Computed values

[HISS] chalcopyrite CdSnAs2 in I-42d, -1.5% biaxial strain in the (100) plane: cell volume per atom = 27.4 Å3/atom